TiVO4(100) surface (space group Cmmm), 6.4 Å film; DFT (PBE); highest spin moment of any atom: 0.953 Bohr magnetons
TiSiO4 (space group C2), N incorporated on the O sublattice (site 5 of 5), 12.5% N; DFT-LDA; net spin magnetization integrated over the cell: 1 Bohr magnetons; highest spin moment of any atom: 0.674 Bohr magnetons